* trigonal Ca₆N₃H₂I [P3̄m1, no. 164]: r²SCAN m*_DOS (electrons) 2.1 m₀, effective DOS Nc (T = 300 K) 7.8e+19 per cm³, spacing of the two lowest CBs 0.18 eV, effective hole mass 1.4 m₀, m*_DOS,h 2.5 m₀, effective density of states at the valence band edge at room temperature 9.9e+19 per cm³
* orthorhombic Ag₂GeSiS₄ [Pmn2₁, no. 31]: r²SCAN elastic stiffness constant C44 6.5 GPa, elastic stiffness constant C55 16.4 GPa, elastic stiffness constant C66 9.9 GPa